Q: What does r2SCAN+rVV10 give for HgCrF8 in R-3?
A: The ΔE_f is -1.94 eV/atom.